Simulation summary

Q: What does harmonic transition-state theory on RPBE//rev-vdW-DF2 give for the reaction Ti(CH3)2Cp2* → Ti(CH3)2(Cp)* + (Cp)* on Al-terminated Al3Ti(110) (remark: it probably has a faster way to split; only an estimate, as no saddle converged; the reactant is unbound in this method, so this means little)?
A: The 200 °C forward rate constant, log10(k/s⁻¹) is -5.8, the 300 °C forward rate constant, log10(k/s⁻¹) is -2.2 and the 400 °C forward rate constant, log10(k/s⁻¹) is 0.4.